DFT results

## α-cristobalite SiO2(101) surface with a single-silanol density of 4.9 nm⁻², reaction O-SiMe2Cl* + O3 → O-SiMeCl(OOOMe)* (oxidant's insertion; following O-H* + SiMe2Cl2 → O-SiMe2Cl* + HCl; the grafted Si is bonded to one O of the surface), 1.63 nm² surface cell
HSE06-D3(BJ)//r2SCAN+rVV10 results
remark: not checked against measurements
adsorption energy before reaction (negative if bound): -0.06 eV
reaction energy (from the separated reactants to the product): -2.74 eV
reaction energy (from the separated reactants to the product, at the best site found): -2.82 eV

## Si0.5Ge0.5(100)-(2×1), with one F on each dimer atom, etch step F2(g) → F (on a further Ge) + F (on the site's own Ge), with none of the surface's bonds parted, though Si-Ge is stretched to 2.9 Å (the first reaction of F2 near the Ge-Si dimer bond of (*Ge)2(*SiF)GeF), 1.22 nm² cell
HSE06-D3(BJ)//r2SCAN+rVV10 results
remark: not checked against measurements; one random arrangement of the alloy
adsorption energy before reaction (negative if bound): 0.00 eV

## anatase TiO2(001) surface hydroxylated with 4.7 singly coordinated (terminal) OH per nm², reaction O-Ti(OEt)3* + H2O → O-Ti(OH)(OEt)2* + EtOH (co-reactant's ligand exchange; following O-H* + Ti(OEt)4 → O-Ti(OEt)3* + EtOH; the grafted Ti is bonded to one O and one OH of the surface), 1.28 nm² surface cell
r2SCAN+rVV10 results
remark: not checked against measurements
adsorption energy before reaction (negative if bound): -0.66 eV
reaction energy (from the separated reactants to the separated products): 0.26 eV
reaction energy (from the separated reactants to the adsorbed products, before desorption): -0.55 eV
desorption energy of the gaseous product: 0.81 eV

## (001)-oriented silicon with a clean 2×1 surface, reaction GeH3C4H9(g) → GeH2C4H9* + H* (dissociative adsorption) at neighbouring atoms of two dimers in one row (bare Si and bare Si), 2.36 nm² supercell
r2SCAN+rVV10 results
remark: not checked against measurements
adsorption energy before reaction (negative if bound): -0.84 eV

## β-Si3N4 (0001) surface with NH2 and NH densities of 6.0 and 6.0 nm⁻², respectively, reaction N-H* + Cu(hfac)2 → N-Cu(hfac)* + Hhfac (first ligand exchange), 1.50 nm² surface cell
r2SCAN+rVV10 results
remark: not checked against measurements
adsorption energy before reaction (negative if bound): -1.48 eV
reaction energy (from the separated reactants to the separated products): 0.48 eV
reaction energy (from the separated reactants to the separated products, at the best site found): -0.21 eV
reaction energy (from the separated reactants to the adsorbed products, before desorption): -0.06 eV
desorption energy of the gaseous product: 0.54 eV

## otherwise unpassivated InSb(110) surface, reaction PH3(g) + CH3* → PH2* + CH4(g) (exchange with a surface group; the molecule's H atom bonds to the surface group's C atom, and the rest of the molecule stays on the surface) at a surface In atom, co-adsorbed H on an adjacent Sb, slab supercell with 1.80 nm² surface area per side
rev-vdW-DF2//r2SCAN+rVV10 results
remark: not checked against measurements
adsorption energy before reaction (negative if bound): -0.56 eV
reaction energy (from the separated reactants to the separated products): -0.71 eV
reaction energy (from the separated reactants to the adsorbed products, before desorption): -0.88 eV
desorption energy of the gaseous product: 0.17 eV

## Ge(100)-(2×1):SH,H with one SH and one H per dimer and the SH groups aligned along one side of the row, reaction S-H* + AlMe3 → S-AlMe2* + CH4 (first ligand exchange), 1.28 nm² surface cell
HSE06-D3(BJ)//r2SCAN+rVV10 results
remark: not checked against measurements
adsorption energy before reaction (negative if bound): -0.90 eV
reaction energy (from the separated reactants to the separated products): -2.15 eV
reaction energy (from the separated reactants to the separated products, at the best site found): -2.20 eV
reaction energy (from the separated reactants to the adsorbed products, before desorption): -2.34 eV
desorption energy of the gaseous product: 0.19 eV

## hydroxylated m-HfO2(-111) (2.3 terminal OH nm⁻², 2.3 bridging OH nm⁻²), reaction O-GaEt2* + H2O → O-GaEt(OH)* + C2H6 (co-reactant's ligand exchange; following O-H* + GaEt3 → O-GaEt2* + C2H6; the grafted Ga is bonded to one O and one OH of the surface), 1.31 nm² surface cell
ωB97M-V//r2SCAN+rVV10 results
remark: not checked against measurements
adsorption energy before reaction (negative if bound): -1.41 eV
reaction energy (from the separated reactants to the separated products): -1.57 eV
reaction energy (from the separated reactants to the adsorbed products, before desorption): -1.97 eV
desorption energy of the gaseous product: 0.40 eV

## bare InAs(110), etch step HCl(g) → Cl (on 1 In) + H (on 1 As) (HCl splitting its H-Cl bond, starting over In and As), 1.57 nm² cell
HSE06-D3(BJ)//r2SCAN+rVV10 results
remark: not checked against measurements
adsorption energy before reaction (negative if bound): -0.57 eV
reaction energy (from the separated reactants to the product): -1.05 eV
energy of the same dissociation (from the separated reactants to its lowest product found, which may be bonded otherwise than in the equation): -1.24 eV

## (01-12) InF3, ligand transfer F* + Zn(CH3)2 → CH3* + ZnF(CH3), which hands CH3 to a top In atom (originally bonded to 6 F), 1.17 nm² surface cell
r2SCAN+rVV10 results
remark: not checked against measurements
adsorption energy before reaction (negative if bound): -0.48 eV
reaction energy (from the separated reactants to the adsorbed products, before desorption): -1.39 eV
reaction energy (from the separated reactants to the separated products, in the surface's lowest form found): 0.51 eV

## (-111) HfF4, ligand transfer F* + Si(CH3)4 → CH3* + SiF(CH3)3, which hands CH3 to a top Hf atom (originally bonded to 6 F), 1.78 nm² surface cell
RPBE//r2SCAN+rVV10 results
remark: not checked against measurements
adsorption energy before reaction (negative if bound): 0.64 eV
reaction energy (from the separated reactants to the separated products): 0.81 eV
reaction energy (from the separated reactants to the adsorbed products, before desorption): 1.57 eV
desorption energy of the gaseous product: -0.76 eV

## SnF4(001), ligand transfer F* + Hacac → acac* + HF, which hands acac to a top Sn atom (originally bonded to 6 F), 1.65 nm² cell
rev-vdW-DF2//r2SCAN+rVV10 results
remark: not checked against measurements
adsorption energy before reaction (negative if bound): -1.53 eV
reaction energy (from the separated reactants to the separated products): -0.54 eV

## α-Al2O3(0001) fluorinated to 5.1 terminal F and 5.1 bridging F per nm², etch step *AlF + *O + HF(g) → *AlF-F + *O-H (HF splitting its H-F bond), at a site with one Al that starts bonded to O at 1.78, O at 1.80, O at 1.88, O at 1.92, O at 1.97 and F at 1.89 Å, 1.37 nm² cell
rev-vdW-DF2//r2SCAN+rVV10 results
remark: not checked against measurements
adsorption energy before reaction (negative if bound): -0.74 eV

## 2×1-reconstructed Ge(001), otherwise H-terminated, reaction SiHCl3(g) → SiCl3* + H* (dissociative adsorption; SiCl3 goes to the Sn atom and H to the Ge atom) at the two atoms of one dimer (bare Ge and bare Sn), 2.56 nm² surface cell
rev-vdW-DF2//r2SCAN+rVV10 results
remark: not checked against measurements
adsorption energy before reaction (negative if bound): -0.40 eV
reaction energy (from the separated reactants to the product): -1.16 eV

## H-precovered GaN(0001), reaction site excepted, reaction N2H4(g) + Cl* → N2H3* + HCl(g) (exchange with a surface group; the molecule's H atom bonds to the surface group's Cl atom, and the rest of the molecule stays on the surface) at a surface Ga atom, H coverage of 3/4 monolayer, adjacent Ga-H group, surface supercell of 1.05 nm²
r2SCAN+rVV10 results
remark: not checked against measurements
adsorption energy before reaction (negative if bound): -2.54 eV
reaction energy (from the separated reactants to the separated products): -0.20 eV

## (100) LiF, ligand transfer F* + AlCl2(CH3) → Cl* + AlFCl(CH3), which hands Cl to a top Li atom (originally bonded to 5 F), 1.18 nm² surface cell
RPBE//r2SCAN+rVV10 results
remark: not checked against measurements
adsorption energy before reaction (negative if bound): -0.73 eV
reaction energy (from the separated reactants to the separated products): 0.22 eV
reaction energy (from the separated reactants to the adsorbed products, before desorption): -0.45 eV
desorption energy of the gaseous product: 0.67 eV